Calculated properties

An O atom (bonded to 2 In and 1 Ga at 1.89 to 2.10 Å) in low-density non-crystalline InGaZnO4 (mass density 5.24 g/cm³) (pristine structure from quench run 3) was studied in LAK on r2SCAN geometries (remark: such values missed their lab check; a learned potential made the glass), where its ¹⁷O QCC (C_Q) equals 4.94 MHz.